PBEsol gives the (100) surface of costibite CoSbS in Pmn21 (5.4 Å film) an average nearest-neighbor distance of 2.197 Å, a vertical distance between the film's topmost and bottommost nuclei of 3.505 Å and a minimum atomic pair distance r_min of 2.059 Å.